Computed values

Crystal; System; Functional; Remark; Activation barrier relative to the adsorbed state [eV]; Saddle-point energy relative to the separated reactants [eV]; Eb,rev referenced to the adsorbed products [eV]
low-cristobalite SiO2(101) with 4.9 single silanol groups per square nanometre; "reaction O-Hf(C5H5)2Me* + H2O → O-Hf(C5H5)2(OH)* + CH4 (co-reactant's ligand exchange; following O-H* + HfCp2Me2 → O-Hf(C5H5)2Me* + CH4; the grafted Hf is bonded to one O of the surface), surface cell area 1.63 nm²"; RPBE//r2SCAN+rVV10; "r2SCAN+rVV10 missed its lab check on barriers; the saddle may be that of another motion"; 1.12; 0.80; 2.39